Calculated properties

formula & space group & case & functional & remark & ZPL position for electron capture by a center of charge 0 [eV] & relaxation energy E$_{rel}$ (electron capture, initial charge 0) [eV] & mean phonon energy of the q → q − 1 electron-capture transition with q = 0 [meV] & Huang–Rhys factor S (lower bound, electron capture, q = 0) & configuration-coordinate crossing-point barrier for electron capture by the 0 charge state [eV] & 300 K emission peak width (FWHM) for capture of a CBM electron by the 0 charge state [eV] \\
\hline
beta-Si$_3$N$_4$ & P6$_3$/m, hexagonal & La incorporated on the Si sublattice (La$_\text{Si}$) & r2SCAN with HSE06 band edges & this method missed its lab check on levels & 3.78 & 0.92 & 96 & 9.6 & 2.21 & 0.72 \\